At the hybrid DFT (HSE06) level, an interstitial O2 molecule in amorphous In-Zn oxide (In:Zn = 2:1) (at a site beside a void where it rests at charge 0 as a triplet O2 molecule, with O bonded to Zn at 2.20 Å, and O bonded to Zn at 2.22 Å) (remark: a learned potential made the glass; not checked against measurements, and a related check on crystals missed; one site in one model; includes a lasting rearrangement of the glass) shows an effective correlation energy U of 0.06 eV. At the r2SCAN ΔSCF level, an O atom (of a hydroxyl; neighbours Ga at 1.98 Å (which has 5 O), In at 2.29 Å (5 O), In at 2.57 Å (4 O); H at 0.976 Å; 0.98 Å from the defect) at interstitial H (charge -1; as a hydroxyl; nearest metals Ga at 2.6 Å, Ga at 2.6 Å, In at 2.8 Å, Ga at 3.1 Å and Ga at 3.1 Å) in a-InGaO (In:Ga = 1:5) (remark: a learned potential made the glass; metals trap two of the electrons, and in HSE06 such forms are almost never as stable as charge +1; without the cell's charged background, about 0.2 eV higher per unit of positive charge) shows a core-level O 1s binding-energy shift (relative to its element's mean in the defect-free film) of 0.24 eV. According to DFT (r2SCAN), an O atom (bonded to 1 Ga and 2 Zn; 2.42 Å from the defect) at interstitial H (charge -1; as H on metal; nearest metals In at 1.8 Å, Zn at 1.9 Å, Zn at 1.9 Å, Zn at 2.3 Å and Ga at 3.2 Å) in amorphous In-Ga-Zn-O (In:Ga:Zn = 2:1:1) (remark: not checked against measurements; a learned potential made the glass; usually not the lowest form at this charge; without the cell's charged background, about 0.2 eV higher per unit of positive charge; with the core hole its sign may differ) has an initial-state O 1s binding-energy shift (relative to its element's mean in the defect-free film) of -0.41 eV and an initial-state O 1s binding-energy shift (relative to the same atom without the defect) of -0.45 eV. At the DD-PBE0 on HSE06 geometries level, Vac_N in w-AlN (charge -2, spin 1/2, about Cs symmetry, nucleus: N with 4 Al at 1.87 to 2.02 Å, 2.02 Å from the atom with the most spin, mean of 2 alike) (remark: the sign means little, as η is near 1) shows a quadrupole coupling eQVzz/h of ¹⁴N of -0.40 MHz.